DFT results

Calculations on N2 Nb1 Ti1 (P4/mmm, No. 123) ((001) biaxial strain, ε = +1.6%) with PET-MAD-S 1.6 (machine-learned potential) yield an average volume per atom of 10.5 Å^3/atom.
Calculations on O6 Sb1 Y1 Zr1 (P-31m, No. 162) with PBEsol yield an average volume per atom of 13.4 Å^3/atom.
Calculations on Ga1 Sc1 Zn1 (P-62m, No. 189) with r2SCAN yield a density ρ of 5.755 g/cm^3, a mean NN distance of 2.666 Å, a lattice constant a of 7.202 Å, a c-axis length of 3.470 Å and an average nearest-neighbor distance at the 9-coordinate Zn site of 2.739 Å.
With LDA, we obtain for Br6 In2 K1 Sc1 (R3, No. 146) a direction-averaged hole mass mh (harmonic mean) of 1.425 mₑ.